| compound | symmetry | system | functional | remark | result |
|---|---|---|---|---|---|
| Ga3AlP3As | Pmm2 | neutral Ga-on-As antisite (next to 4 Al), 32-atom cell, from the pure elements | SOGGA | doubtful: it includes the strain energy of another functional's geometry | energy of formation 2.68 eV |
| monoclinic WP2 | - | - | optB88-vdW | - | density of states within about 0.2 eV of the Fermi energy 0.306 states/eV per atom |
| W3Pt | Pm-3n | - | DFT-HSE06 | - | density of states within about 0.4 eV of the Fermi energy 0.728 states/eV per atom |
| Ni2CuAl4 | R-3m | - | r²SCAN-L | - | calculated E_gap 0.00 eV |
| SnAg2MgTe3Se | Cm | - | DFT (LDA) | doubtful: it includes the strain energy of another functional's geometry | ΔH_mix relative to MgAg2SnTe4 (I-42m) and MgAg2SnSe4 (I-42m) 4.507 meV per atom |
| In6Pt4Ba | I-42m | (100) surface plane, d_slab = 10.6 Å | DFT-r2SCAN | - | density of states within about 0.2 eV of the Fermi energy 0.514 states/eV per atom |
| Sn2Te3 | R-3m | - | DFT-PBEsol | doubtful: it includes the strain energy of another functional's geometry | E_form -0.21 eV per atom |
| MnB2 | P6/mmm | Br atom occupying a B lattice site (Br_B), site fraction 1/16 | DFT-HSE06 | - | M_tot per cell 0.093 Bohr magnetons; largest single-site spin moment (m_max) 3.789 Bohr magnetons |
| YIrGe | Pnma | (010) surface, 8.5 Å film | r²SCAN+SOC | - | density of states within about 0.2 eV of the Fermi energy 0.497 states/eV per atom |
| NiZr2GeSi | C2/m | - | DFT-PBEsol | - | density of states within about 0.4 eV of the Fermi energy 0.544 states/eV per atom |
| SnCa2O4 | Imma | In atom occupying a Sn lattice site (In_Sn), site fraction 1/4 | DFT-PBEsol | doubtful: the moment doesn't fit the electron count, so bands are partly filled on this k-mesh | M_tot per cell 0.666 Bohr magnetons; largest single-site spin moment (m_max) 0.092 Bohr magnetons |
| ZrMn2Ge2 | I4/mmm | (100) surface plane, d_slab = 7.5 Å | DFT-r2SCAN | - | net magnetic moment μ 1.50 Bohr magnetons per atom |